| Crystal | Symmetry | System | Functional | Remark | Franck–Condon relaxation energy in charge state -1 after a vertical transition from charge state -2 [eV] | Huang–Rhys factor for lattice relaxation after the charge-state change -2 → -1, evaluated in charge state -1 | Effective phonon energy ħΩ in charge state -1, along the -1/-2 configuration coordinate [meV] | Franck–Condon relaxation energy in charge state -2 after a vertical transition from charge state -1 [eV] | Huang–Rhys factor for lattice relaxation after the charge-state change -1 → -2, evaluated in charge state -2 | Effective phonon energy ħΩ in charge state -2, along the -1/-2 configuration coordinate [meV] |
|---|---|---|---|---|---|---|---|---|---|---|
| 4H-SiC | P63mc | Ti on Si's site next to a vacancy of Si, on the hexagonal site of Si and the quasi-cubic site of Si, net spin 3 μB at charge -1 and 2 μB at charge -2 | r2SCAN | the same atoms are lower as another defect; the spin is unsure; such values missed their lab check | 0.29 | 4.4 | 53 | 0.26 | 4.0 | 51 |